DFT results

According to SCAN, Sc₃GaAl₂N₆ [Cm] has a cell volume per atom of 12.1 A^3/atom. According to MS-PBEl, HfPd₂In [P4/mmm] (under uniaxial strain of -0.75% in the [100] direction) has a cell volume per atom of 17.9 A^3/atom.